Simulation summary

Formula, Symmetry, Case, measured, Functional, Remark, EA [eV]
SiO2, "Cc, no. 9", "(010) surface plane, 8.8 Å thick", "SiO2 (amorphous): electron affinity = 0.9 eV (300 K, approximate)", PBE, -, 4.95
wurtzite AlP, -, "(10-10) surface plane, 16.7 Å thick", -, HSE06@PBE, -, 3.54
wurtzite GaAs, P63mc, "(10-10) surface, 10.5 Å film", "GaAs (F-43m): electron affinity = 4.2 eV (before surface band bending, p-type)", r²SCAN, -, 3.77
wurtzite MgO, "P63mc, no. 186", "(11-20) surface plane, 6.6 Å thick", "MgO (rocksalt, Fm-3m): electron affinity = 0.85 eV (300 K)", HSE06, -, 2.15
WMo2S6, "Cm, no. 8", "2D sheet, 2-layer", -, HSE06@PBE, doubtful, 3.77
SrPbZrTiO6, "I-4, no. 82", "(100) surface plane, 8.6 Å thick", -, PBE, -, 3.26
SnSSe, "P21/m, no. 11", "2D sheet, 2-layer", -, HSE03, -, 5.17
W2MoS4Se2, -, 2D sheet, -, HSE06, doubtful, 3.91
HfZrO4, "P21/m, no. 11", "(001) surface plane, 7.1 Å thick", -, RPBE, "doubtful: the cells may differ in a second way, such as a distortion that only some of them made, so their differences needn't come from the stated change", 1.88
NaBiS2, "R-3m, no. 166", "(11-20) surface plane, 12.0 Å thick", -, PBE+D3(BJ), -, 3.11
TaNbAsP, "Imm2, no. 44", "(010) surface plane, 3.4 Å thick", -, r²SCAN, -, 4.93
W2MoS5Se, -, 2D sheet, -, PBEsol, doubtful, 4.15